Computed values

Formula & Space group & Functional & Result \\
\hline
Bi$_2$Co$_4$O$_9$ & Pbam & PBE+U & volume per atom 12.6 Å³/atom \\
CdSiMoO$_6$ & P312 & HSE06@PBE & calculated bandgap 3.62 eV \\